## TaMo2C2 (#127)
DFT-PBEsol results
C33: 495.1 GPa
C44: 127.6 GPa
maximum zone-centre phonon frequency ω_max of the modelled cell: 525.2 1/cm
ν_VRH: 0.426

## Mn10FeOs (#1)
vdW-DF-cx results
remark: doubtful: it includes the strain energy of another functional's geometry
energy relative to the composition-weighted average of Mn5Fe and Mn5Os in their Cm forms: -4.865 meV/atom

## Mg2V2O7 (magnesium pyrovanadate) (#12), (110) slab, 10.1 Å film
DFT-r2SCAN results
E_vac − E_CBM: 4.60 eV

## In3BiSe(100) surface (#11), 13.0 Å film
HISS+SOC results
remark: doubtful
E_vac − EF: 4.51 eV

## In2TeSe (P-3m1), sheet, 1 layer
r²SCAN+D3(BJ) results
mean NN distance: 2.742 Å
separation of the outermost nuclei along the surface normal: 5.434 Å
length of lattice vector a: 4.167 Å

## LiMgFeO3 (C2), neutral Fe vacancy, 36-atom cell, from the pure elements
mBEEF results
remark: doubtful: it includes the strain energy of another functional's geometry
defect formation energy: 3.97 eV

## ScBiTe3 (#160), 2D slab, 1 layer
rVV10 results
cleavage energy: 0.46 J/m²

## Zr8N7 (C2/m), neutral N interstitial, 30-atom cell
DFT-r2SCAN results
maximum host-atom displacement Δr_max: 0.043 Å

## BaSrGeAs2 (#4)
DFT-HSE06 results
remark: doubtful: it includes the strain energy of another functional's geometry
energy relative to the composition-weighted average of Ba2GeAs2 and Sr2GeAs2 in their P21/c forms: 6.228 meV/atom

## BiGaTeO6(11-20) surface (#149), 5.2 Å film
TM results
remark: doubtful: it includes the strain energy of another functional's geometry
surface formation energy: 1.20 J/m²

## YbMgSn(10-10) surface (#189), 19.5 Å film
HSEsol results
calculated VBM–CBM gap: 0.00 eV

## PtCoNi2B4 (#6)
DFT-PBEsol results
calculated VBM–CBM gap: 0.00 eV

## TaNb3VN5 (#156), point defect Vac_N^0 (site 4 of 5), 40-atom cell
r²SCAN+D3(BJ) results
density of states N(E) averaged over approximately EF ± 0.4 eV: 0.188 states/eV per atom

## TiIrCo6 (P4/mmm), Pt substituting for Ir, 1 in 4
DFT-PBEsol results
density of states N(E) averaged over approximately EF ± 0.4 eV: 1.422 states/eV per atom
spin polarisation of the electronic states near the Fermi level: -12.45 %
total spin magnetic moment of the cell: 22.36 Bohr magnetons
maximum local spin moment: 1.092 Bohr magnetons

## BaMgAsF, (100) film, about 11 Å thick (on the ordered crystal's own axes), with Bi for the outermost As
DFT-PBEsol results
calculated direct gap Eg,dir: 0.308 eV

## Be2Hf (#191), point defect Sc_Hf, 1 in 12
DFT-PBEsol results
substitution energy E_sub: 0.41 eV

## Zn3GaO4 (I-42m), Al substituting for Ga, 1 in 4
DFT-HSE06 results
density of states N(E) averaged over approximately EF ± 0.4 eV: 0.089 states/eV per atom

## La2Ag3Zn4In (#115)
r²SCAN+D4+SOC results
density of states N(E) averaged over approximately EF ± 0.4 eV: 0.648 states/eV per atom

## Ba4SbSe2Br (#139), point defect V_Br^0, 32-atom cell
HSEsol results
calculated largest gap near EF: 0.804 eV
calculated highest occupied to lowest unoccupied eigenvalue gap: 0.804 eV
total spin magnetic moment of the cell: 1 Bohr magnetons
maximum local spin moment: 0.013 Bohr magnetons

## Ti2Ta5 (I4/mmm)
r²SCAN+D3(BJ) results
density of states N(E) averaged over approximately EF ± 0.4 eV: 1.475 states/eV per atom

## YCo2Ge2 (P4/nmm), (100) surface, 4.0 Å film
r²SCAN+rVV10 results
E_vac − EF: 4.21 eV

## TaPd2Cu (P4/mmm)
r²SCAN+SOC results
density of states N(E) averaged over approximately EF ± 0.2 eV: 0.545 states/eV per atom
mean carrier speed at the Fermi energy: 4.792 10⁵ m/s

## Sr2MgIr4Sb3 (P-4m2)
DFT-HSE06 results
density of states N(E) averaged over approximately EF ± 0.4 eV: 0.393 states/eV per atom

## PuRu2Si2 (#139), point defect Sc_Pu, 1 in 5
DFT (LDA) results
density of states N(E) averaged over approximately EF ± 0.4 eV: 1.533 states/eV per atom
spin polarisation of the electronic states near the Fermi level: 63.27 %
total spin magnetic moment of the cell: 19.91 Bohr magnetons
maximum local spin moment: 4.754 Bohr magnetons